| compound | method | Nb-Cl distance in the transition state (breaking bond) [Å] | magnitude of the transition state's imaginary frequency (rigid slab) [cm-1] | net Bader charge on the adsorbate in the transition state [e] | zero-point correction to the forward barrier [eV] |
|---|---|---|---|---|---|
| dissociation of adsorbed Nb(CH3)Cl into Nb(CH3)* and Cl* on Si-terminated NbSi2(10-12) | rev-vdW-DF2 | 3.46 | 81 | 0.09 | -0.06 |